Simulation summary

TS of the protolysis Ti(NH2)2Cl2(g) + NH3(g) → Ti(NH2)3Cl(g) + HCl(g), singlet path; ωB97X-D3(BJ); Ti-Cl distance (breaking bond): 3.67 Å; Ti-Cl Mayer bond order (breaking bond): 0.08; H-N distance (breaking bond): 1.66 Å; H-N Mayer bond order (breaking bond): 0.15; Ti-N distance (forming bond): 1.94 Å; Ti-N Mayer bond order (forming bond): 0.94
gas-phase ligand exchange Ti(N(CH3)2)2Cl2 + Zn(C2H5)2 → Ti(N(CH3)2)2(C2H5)Cl + Zn(C2H5)Cl; ωB97X-D3(BJ); Ti-Cl distance (reacting bond in the first reactant): 2.23 Å; Ti-Cl Mayer bond order (reacting bond in the first reactant): 1.03; Hirshfeld charge on the Ti in the first reactant: 0.45 e; Zn-C distance (reacting bond in the second reactant): 1.96 Å; Zn-C Mayer bond order (reacting bond in the second reactant): 0.97; Hirshfeld charge on the Zn in the second reactant: 0.48 e